Simulation summary

Q: What does RPBE at r²SCAN's lattice give for Al on Si's site next to C on Si's site in β-Si3N4 (P63/m) (charge 0, C1 symmetry, local vibrational mode: the highest of 3)?
A: The ω_harm is 1314 cm-1.

Task: estimate the DFT (r2SCAN) result for the point defect N(i) in monoclinic IGZO (P2/m) (Ga and Zn ordered in rows, charge +2, C1 symmetry, local vibrational mode: the highest of 3 found about its light atoms) (remark: its lab check passed, but had no case like this; further local modes may be missing).
Answer: ω_harm 1172 cm-1, harmonic frequency ω with nitrogen-15 substituted for the defect's nitrogen-14 atom 1146 cm-1 and harmonic vibrational frequency with ¹⁸O substituted for ¹⁶O at an O site 1.34 Å from the defect N atom 1156 cm-1

Q: What does r²SCAN+rVV10 give for the band of the skeletal bend at N bonded to two C and Si (mixed with the motion of the slab's own bonds; one mode per cell) at the reacting site after the step Si-H* + Hf(NEtMe)4 → Si-NEtMe* + HfH(NEtMe)3 on H-terminated Si(100)-(2×1) (one H per dimer atom) (1.2 nm² cell) (remark: the product may have lower forms; less sure, as it couples to atoms that were held)?
A: The harmonic vibrational wavenumber ν̃ is 438 cm-1 and the harmonic wavenumber after deuteration (H → D) is 407 cm-1.

Q: What does rev-vdW-DF2 give for the band of the bend of OH bonded to Si (mixed with the Si-O stretch of OH bonded to Si; motion of the slab's own bonds; the higher in wavenumber of 2 such; one mode per cell) at the reacting site before the step O-H* + Si2Cl6 → O-Si(SiCl3)Cl2* + HCl (SiCl3 = trichlorosilyl) on amorphous SiO2 with 4.1 OH/nm² (1.5 nm² cell) (remark: such values missed their lab check in r2SCAN+rVV10; one small patch, and a learned potential made the glass; less sure, as it couples to atoms that were held)?
A: The harmonic vibrational wavenumber ν̃ is 852 cm-1.